DFT results

Compound  Case  Functional  Remark  Orders of magnitude in uptake-rate ratio, TiN(100) over Si3N4, at 150 °C  Orders of magnitude in uptake-rate ratio, TiN(100) over Si3N4, at 250 °C  Orders of magnitude in uptake-rate ratio, TiN(100) over Si3N4, at 350 °C
clean TiN(100) versus NH2/NH-terminated amorphous Si3N4 (4.3 and 4.3 nm⁻², respectively)  initial uptake of bis(ethylcyclopentadienyl)ruthenium after the inhibitor acetic acid (100 Pa; a full layer wherever it stays), precursor partial pressure 10 Pa  transition-state theory on optB88-vdW//r2SCAN+rVV10 (no better than guessing on published processes)  r2SCAN+rVV10 missed its lab check on sticking probabilities; first steps on ideal surfaces, not a film's selectivity; one patch of a glass that a learned potential made; the slab has a lower form; this approach missed its lab check on selectivity; uptake on Si3N4 may be too low; uptake on TiN(100) may be too low  -6.5  -5.1  -4.2